Calculated properties

A Te atom occupying a Se lattice site (TeSe) (site 4 of 7) in Sn3HfSSe7 [No. 156] (site fraction 1/21) was studied in LDA, where its theoretical widest gap near the Fermi level equals 0.300 eV and its theoretical gap between filled and empty levels equals 0.300 eV. iron silicide (FeSi2) [No. 64] was studied in HSE06, where its theoretical widest gap near the Fermi level equals 1.649 eV and its theoretical gap between filled and empty levels equals 1.649 eV. In experiments on it, the band gap is 0.83 eV (β, single crystal, indirect, p-type, extrapolated to 0 K, exciton binding energy of 12.6 meV assumed, optical absorption). Within HSE06, neutral interstitial Li (Li_i) in strontium bismuth oxide (SrBi2O6) [No. 193] (36-atom supercell) (remark: doubtful: the k-mesh, or the interpolation on it, may be too coarse) is found to have a theoretical widest gap near the Fermi level of 1.252 eV. Experimentally, undoped SrBi2O6 (PbSb2O6 type, P-31m) has a band gap of 1.93 eV. Pb2K2AsSb [No. 156] was studied in HISS, where its theoretical widest gap near the Fermi level equals 0.683 eV and its theoretical gap between filled and empty levels equals 0.683 eV.